First-principles data

Q: What does r²SCAN give for Ni at the Si position (NiSi) in 4H-carborundum (Si(h) site, total magnetization 1 μ_B (q = +1) and 2 μ_B (q = 0)) (remark: the carrier changes its orbital on the way; from an extrapolated curve; such barriers missed their lab check, and real ones can be far lower)?
A: The classical barrier for hole capture at charge state 0 (configuration-coordinate diagram) is 0.01 eV.

Task: estimate the r²SCAN result for an oxygen–silicon divacancy (VO–VSi) in quartz (silicon(IV) oxide) (P3221) (total spin moment of 1 μB in the +1 charge state and 0 μB in the 0 charge state) (remark: one charge is never the lowest (negative U); such barriers missed their lab check, and real ones can be far lower).
Answer: classical thermal barrier for electron capture from the 1D configuration-coordinate model, starting charge state +1 2.42 eV

Q: What does HISS give for a vacancy on the O sublattice (VO) in monoclinic hafnium(IV) oxide (P21/c) (3-coordinate O site, mean O–Hf bond length 2.08 Å, spin-only moments 0 μB (charge +2) and 1 μB (charge +1)) (remark: the host also self-traps holes; such barriers missed their lab check, and real ones can be far lower)?
A: The classical barrier for hole capture at charge state +1 (configuration-coordinate diagram) is 1.86 eV and the Marcus barrier for valence-band hole capture by the +1 charge state is 1.55 eV.

Task: estimate the HSE result for a vacancy on the In sublattice (VIn) in bixbyite diindium trioxide (Ia-3) (6-coordinate In site, mean In–O bond length 2.19 Å, spin-only moments 1 μB (charge 0) and 0 μB (charge -1)) (remark: one charge is never the lowest (negative U); a lower electronic state was found; the host also self-traps holes; from an extrapolated curve; such barriers missed their lab check, and real ones can be far lower).
Answer: classical barrier for hole capture at charge state -1 (configuration-coordinate diagram) 0.12 eV

Task: estimate the DD-r2SCAN result for an interstitial F atom complexed with an interstitial H atom (F(i)–H(i)) in InGaZnO4 (indium gallium zinc oxide) (P2/m) (ordered cation arrangement, net magnetization 2 μB (q = +2), 1 μB (q = +1)) (remark: the same atoms are lower as another defect; from an extrapolated curve; such barriers missed their lab check, and real ones can be far lower).
Answer: classical thermal barrier for electron capture from the 1D configuration-coordinate model, starting charge state +2 0.96 eV, Marcus electron-capture barrier, q = +2 0.92 eV, classical barrier for hole capture at charge state +1 (configuration-coordinate diagram) 0.06 eV and Marcus barrier for valence-band hole capture by the +1 charge state 0.06 eV

Q: What does HISS give for a nitrogen–silicon divacancy (VN–VSi) in β-trisilicon tetranitride (P63/m) (3-coordinate N site, mean N–Si bond length 1.73 Å, spin-only moments 1 μB (charge -2) and 0 μB (charge -3)) (remark: one charge is never the lowest (negative U); such barriers missed their lab check, and real ones can be far lower)?
A: The classical thermal barrier for electron capture from the 1D configuration-coordinate model, starting charge state -2 is 1.79 eV, the Marcus electron-capture barrier, q = -2 is 1.86 eV and the Marcus barrier for valence-band hole capture by the -3 charge state is 0.97 eV.

Task: estimate the HISS result for Ru at the Zr position (RuZr) in monoclinic zirconium(IV) oxide (P21/c) (total spin moment of 2 μB in the 0 charge state and 1 μB in the -1 charge state) (remark: the host also self-traps holes; from an extrapolated curve; such barriers missed their lab check, and real ones can be far lower).
Answer: classical barrier for hole capture at charge state -1 (configuration-coordinate diagram) 1.42 eV

Q: What does DD-r2SCAN give for Ag at the Ga position (AgGa) in wurtzite gallium mononitride (total spin moment of 3 μB in the +1 charge state and 2 μB in the 0 charge state) (remark: such barriers missed their lab check, and real ones can be far lower)?
A: The classical barrier for hole capture at charge state 0 (configuration-coordinate diagram) is 0.25 eV and the Marcus barrier for valence-band hole capture by the 0 charge state is 0.20 eV.

Q: What does HISS give for a substitutional Bi atom complexed with a substitutional Zn atom (BiSi–ZnSi) in diamond cubic elemental silicon (Fd-3m) (total spin moment of 1 μB in the 0 charge state and 0 μB in the -1 charge state) (remark: the carrier changes its orbital on the way; from an extrapolated curve; such barriers missed their lab check, and real ones can be far lower)?
A: The classical thermal barrier for electron capture from the 1D configuration-coordinate model, starting charge state 0 is 0.74 eV.